Calculated properties

GaInNi12MoV (I4mm, no. 107); PET-OMat-S (machine-learned potential); formation energy -0.18 eV atom⁻¹